type-I clathrate Ba4Si23
functional: r2SCAN meta-GGA
E_form: -0.13 eV atom⁻¹

LiNbO3-type magnesium metastannate
functional: r2SCAN meta-GGA
E_form: -2.31 eV atom⁻¹

LaTaSi3 (P63/mmc)
functional: r2SCAN meta-GGA
E_form: -0.64 eV atom⁻¹

PtSbS (P213)
functional: r2SCAN meta-GGA
E_form: -0.46 eV atom⁻¹

Ti6Al2C (Fm-3m)
functional: r2SCAN meta-GGA
E_form: -0.45 eV atom⁻¹

Rb2Al2Sb2O7 (P-3m1)
functional: r2SCAN+rVV10
E_form: -2.37 eV atom⁻¹

GdScSi (I4/mmm)
functional: r2SCAN meta-GGA
E_form: -0.73 eV atom⁻¹

InAlO3 (Pnma)
functional: r2SCAN meta-GGA
E_form: -2.53 eV atom⁻¹

NpPt4Ag (F-43m)
functional: r2SCAN+rVV10
E_form: -0.65 eV atom⁻¹

Sc5Se6 (C2/m)
functional: r2SCAN meta-GGA
E_form: -1.92 eV atom⁻¹

Ti3GeO8 (Immm)
functional: r2SCAN+rVV10
E_form: -2.98 eV atom⁻¹

La2MoO6 (I-42m)
functional: HSE06 hybrid DFT
E_form: -2.94 eV atom⁻¹